Q: What does ωB97M-V//ωB97X-D3(BJ) give for the gas-phase dissociative ionization e⁻ + HfHF → HfH⁺ + F + 2 e⁻ (remark: not checked against measurements; spin-contaminated)?
A: The thermochemical threshold energy at 0 K is 13.53 eV.

Task: estimate the B2GP-PLYP-D3(BJ)//ωB97X-D3(BJ) result for the gas-phase ion-pair formation e⁻ + MoO(acac) → MoO⁺ + acac⁻ + e⁻ (acac: acetylacetonato) (remark: not checked against measurements; a ground state's spin is unsure).
Answer: thermochemical threshold energy at 0 K 9.92 eV

Task: estimate the B2GP-PLYP-D3(BJ)//ωB97X-D3(BJ) result for the gas-phase ion-pair formation e⁻ + TaHCl4 → TaHCl3⁺ + Cl⁻ + e⁻ (remark: not checked against measurements).
Answer: thermochemical threshold energy at 0 K 7.80 eV

Q: What does ωB97M-V//ωB97X-D3(BJ) give for the gas-phase dissociative electron attachment e⁻ + n-C6H14 → CH3CH2CHCH2CH2CH3⁻ + H (parent molecule: hexane) (remark: not checked against measurements)?
A: The thermochemical threshold energy at 0 K is 4.19 eV.

Q: What does r2SCAN-D4//ωB97X-D3(BJ) give for the gas-phase dissociative ionization e⁻ + SiH3(dmp) → SiH2(dmp) + H⁺ + 2 e⁻ (dmp: 3-dimethylaminopropyl) (remark: not checked against measurements)?
A: The thermochemical threshold energy at 0 K is 17.22 eV.

Task: estimate the CCSD(T)//ωB97X-D3(BJ) result for the gas-phase dissociative ionization e⁻ + HfMeCl2 → HfMeCl⁺ + Cl + 2 e⁻ (remark: not checked against measurements).
Answer: thermochemical threshold energy at 0 K 12.23 eV

Q: What does B2GP-PLYP-D3(BJ)//ωB97X-D3(BJ) give for the dissociative attachment process e + GaHI → I⁻ + GaH in the gas phase (remark: not checked against measurements)?
A: The thermochemical threshold energy at 0 K is -1.13 eV.

Q: What does CCSD(T)//ωB97X-D3(BJ) give for the gas-phase dissociative electron attachment e⁻ + CH2(SiMe3)2 → (CH3)3SiCHSi(CH3)3 + H⁻ (parent molecule: bis(trimethylsilyl)methane) (remark: not checked against measurements)?
A: The thermochemical threshold energy at 0 K is 3.46 eV.

Task: estimate the ωB97M-V//ωB97X-D3(BJ) result for the gas-phase dissociative electron attachment e⁻ + RuCpH → RuH + Cp⁻ (remark: not checked against measurements).
Answer: thermochemical threshold energy at 0 K 1.97 eV

Task: estimate the PBE0-D3(BJ)//ωB97X-D3(BJ) result for the gas-phase dissociative ionization e⁻ + ZrCl2(OiPr) → ZrCl(OiPr)⁺ + Cl + 2 e⁻ (remark: not checked against measurements).
Answer: thermochemical threshold energy at 0 K 11.61 eV

Q: What does CCSD(T)//ωB97X-D3(BJ) give for the WO2⁺ + I + 2e⁻ channel in electron ionization of gaseous WO2I (remark: not checked against measurements; some of this molecule's thresholds have a large triples correction)?
A: The thermochemical threshold energy at 0 K is 12.04 eV.

Task: estimate the ωB97M-V//ωB97X-D3(BJ) result for the gas-phase dissociative electron attachment e⁻ + acnac → CH3NCCHC(O)CH3⁻ + CH3 (parent molecule: the neutral radical of the 4-methylamino-3-penten-2-onato ligand) (remark: not checked against measurements).
Answer: thermochemical threshold energy at 0 K 1.35 eV

Q: What does CCSD(T)//ωB97X-D3(BJ) give for dissociative electron attachment to gas-phase Co(SiH3)(CO)2 producing Co(SiH3)(CO)⁻ and CO (remark: not checked against measurements; a ground state's spin is unsure)?
A: The thermochemical threshold energy at 0 K is -0.79 eV.

Q: What does PBE0-D3(BJ)//ωB97X-D3(BJ) give for the gas-phase ion-pair formation e⁻ + Cu(acac)(C2H4) → Cu(acac)⁻ + C2H4⁺ + e⁻ (acac: acetylacetonato) (remark: not checked against measurements)?
A: The thermochemical threshold energy at 0 K is 11.46 eV.

Task: estimate the ωB97M-V//ωB97X-D3(BJ) result for the gas-phase dissociative ionization e⁻ + Si(NMe2)2(OH) → Si(NMe2)2 + OH⁺ + 2 e⁻ (remark: not checked against measurements).
Answer: thermochemical threshold energy at 0 K 16.30 eV

Q: What does B2GP-PLYP-D3(BJ)//ωB97X-D3(BJ) give for the gas-phase ion-pair formation e⁻ + SiCl(OMe)3 → SiCl(OMe)2⁻ + OCH3⁺ (rearranged) + e⁻ (remark: not checked against measurements)?
A: The thermochemical threshold energy at 0 K is 10.45 eV.

Q: What does B2GP-PLYP-D3(BJ)//ωB97X-D3(BJ) give for dissociative electron attachment to gas-phase GeCl3(OH) forming OH⁻ and GeCl3 (remark: not checked against measurements)?
A: The thermochemical threshold energy at 0 K is 2.41 eV.

Q: What does B2GP-PLYP-D3(BJ)//ωB97X-D3(BJ) give for the gas-phase ion-pair formation e⁻ + tBuCHO → (CH3)2CCHO⁺ + CH3⁻ + e⁻ (parent molecule: 2,2-dimethylpropanal) (remark: not checked against measurements)?
A: The thermochemical threshold energy at 0 K is 11.34 eV.

Task: estimate the r2SCAN-D4//ωB97X-D3(BJ) result for the gas-phase dissociative ionization e⁻ + C6H5F → C6H4F⁺ (SMILES Fc1[c]cccc1) + H + 2 e⁻ (parent molecule: fluorobenzene).
Answer: thermochemical threshold energy at 0 K 13.67 eV

Task: estimate the CCSD(T)//ωB97X-D3(BJ) result for the gas-phase dissociative ionization e⁻ + AlH2(NMe2) → AlH2⁺ + NMe2 + 2 e⁻ (remark: not checked against measurements).
Answer: thermochemical threshold energy at 0 K 11.23 eV

Task: estimate the r2SCAN-D4//ωB97X-D3(BJ) result for electron-impact ion-pair formation from gas-phase WCl5(SH) giving rearranged WCl4(SH)⁺ and Cl⁻ (remark: not checked against measurements).
Answer: thermochemical threshold energy at 0 K 6.53 eV

Task: estimate the ωB97M-V//ωB97X-D3(BJ) result for the gas-phase dissociative ionization e⁻ + GeMe2(OMe)2 → GeMe(OMe)2⁺ + CH3 + 2 e⁻ (remark: not checked against measurements).
Answer: thermochemical threshold energy at 0 K 10.03 eV

Q: What does PBE0-D3(BJ)//ωB97X-D3(BJ) give for the gas-phase dissociative ionization e⁻ + SeCl(NMe2) → Se(NMe2)⁺ + Cl + 2 e⁻ (remark: not checked against measurements)?
A: The thermochemical threshold energy at 0 K is 10.37 eV.

Task: estimate the ωB97M-V//ωB97X-D3(BJ) result for the gas-phase dissociative ionization e⁻ + PMe2(NEt2) → PMe2⁺ + NEt2 + 2 e⁻ (remark: not checked against measurements).
Answer: thermochemical threshold energy at 0 K 10.72 eV

Q: What does B2GP-PLYP-D3(BJ)//ωB97X-D3(BJ) give for the gas-phase dissociative electron attachment e⁻ + Nb(NtBu)F → NbF⁻ + NtBu (remark: not checked against measurements; a ground state's spin is unsure)?
A: The thermochemical threshold energy at 0 K is 4.87 eV.

Q: What does r2SCAN-D4//ωB97X-D3(BJ) give for the gas-phase dissociative ionization e⁻ + CH3CHFCH3 → iPr⁺ + F + 2 e⁻ (parent molecule: 2-fluoropropane)?
A: The thermochemical threshold energy at 0 K is 12.13 eV.

Q: What does ωB97M-V//ωB97X-D3(BJ) give for the gas-phase dissociative ionization e⁻ + ZnMe(tBu) → ZnMe⁺ + tBu + 2 e⁻ (remark: not checked against measurements)?
A: The thermochemical threshold energy at 0 K is 9.80 eV.

Q: What does ωB97M-V//ωB97X-D3(BJ) give for the gas-phase dissociative ionization e⁻ + GaMe2(iPr) → GaMe2⁺ + iPr + 2 e⁻ (remark: not checked against measurements)?
A: The thermochemical threshold energy at 0 K is 8.69 eV.

Q: What does r2SCAN-D4//ωB97X-D3(BJ) give for the dissociative attachment process e + ReO2F2 → F⁻ + ReO2F in the gas phase (remark: not checked against measurements)?
A: The thermochemical threshold energy at 0 K is 1.24 eV.

Q: What does ωB97M-V//ωB97X-D3(BJ) give for the gas-phase dissociative electron attachment e⁻ + ZnFCl → ZnF⁻ + Cl (remark: not checked against measurements)?
A: The thermochemical threshold energy at 0 K is 2.42 eV.

Task: estimate the ωB97M-V//ωB97X-D3(BJ) result for the gas-phase dissociative electron attachment e⁻ + nOctSH → CH3CH2CH2CH2CH2CH2CH2CH2S⁻ + H (parent molecule: 1-octanethiol) (remark: not checked against measurements).
Answer: thermochemical threshold energy at 0 K 1.70 eV

Q: What does ωB97M-V//ωB97X-D3(BJ) give for the reaction CF2=CH(g) + e⁻ → C2HF(g) + F⁺(g) + 2e⁻ (parent molecule: 2,2-difluorovinyl radical) (remark: not checked against measurements)?
A: The thermochemical threshold energy at 0 K is 20.16 eV.